Computed values

Compound	Space group	System	Method	Remark	Result
TaC	Fm3̄m, No. 225	freestanding NW (wire axis ∥ [110], D = 1.04 nm), 24-atom Ta₁₂C₁₂ repeat unit, axial transport at 300 K	PBEsol + non-self-consistent spin-orbit coupling on rescaled r2SCAN geometries	not checked against measurements	conductance in the ballistic limit 6.23 G₀; ballistic Landauer conductance per cross-sectional area G/A 0.576 ×10¹⁵ S/m²; Sharvin conductance per unit area relative to the bulk value 0.534; σ/σ_bulk in the constant relaxation time approximation with τ = τ_bulk 0.199
Pt₂Al₃	P3̄m1, No. 164	freestanding NW (wire axis ∥ [0001], D = 0.62 nm), 10-atom Al₆Pt₄ repeat unit, axial transport at 300 K	RPBE on rescaled r2SCAN geometries	not checked against measurements	ballistic conductance for a Fermi level shift of -0.2 eV 2.09 G₀; ballistic conductance for a Fermi level shift of -0.1 eV 1.20 G₀; ballistic conductance for a Fermi level shift of +0.1 eV 0.489 G₀; ballistic conductance for a Fermi level shift of +0.2 eV 1.32 G₀
PtSi	Pnma, No. 62	freestanding NW (wire axis ∥ [010], D = 1.35 nm), 34-atom Pt₁₇Si₁₇ repeat unit, axial transport at 300 K	RPBE on rescaled r2SCAN geometries	not checked against measurements	ballistic conductance for a Fermi level shift of -0.2 eV 8.39 G₀; ballistic conductance for a Fermi level shift of -0.1 eV 9.57 G₀; ballistic conductance for a Fermi level shift of +0.1 eV 8.06 G₀; ballistic conductance for a Fermi level shift of +0.2 eV 7.42 G₀
Cu₂Al₃	P3̄m1, No. 164	freestanding NW (wire axis ∥ [0001], D = 0.43 nm), 5-atom Al₃Cu₂ repeat unit, axial transport at 300 K	DFT-r2SCAN	not checked against measurements	conductance in the ballistic limit 1.99 G₀; ballistic Landauer conductance per cross-sectional area G/A 1.06 ×10¹⁵ S/m²; Sharvin conductance per unit area relative to the bulk value 1.99; σ/σ_bulk in the constant relaxation time approximation with τ = τ_bulk 1.09
VSi₂	P6₂22, No. 180	freestanding NW (wire axis ∥ [0001], D = 0.95 nm), 36-atom V₁₂Si₂₄ repeat unit, axial transport at 300 K	PBEsol on rescaled r2SCAN geometries	not checked against measurements	ballistic conductance for a Fermi level shift of -0.2 eV 2.60 G₀; ballistic conductance for a Fermi level shift of -0.1 eV 2.32 G₀; ballistic conductance for a Fermi level shift of +0.1 eV 3.00 G₀; ballistic conductance for a Fermi level shift of +0.2 eV 2.77 G₀
TiN	Fm3̄m, No. 225	freestanding NW (wire axis ∥ [110], D = 1.58 nm), 62-atom Ti₃₁N₃₁ repeat unit, axial transport at 300 K	PBEsol on rescaled r2SCAN geometries	not checked against measurements	ballistic conductance for a Fermi level shift of -0.2 eV 9.11 G₀; ballistic conductance for a Fermi level shift of -0.1 eV 10.0 G₀; ballistic conductance for a Fermi level shift of +0.1 eV 9.62 G₀; ballistic conductance for a Fermi level shift of +0.2 eV 11.8 G₀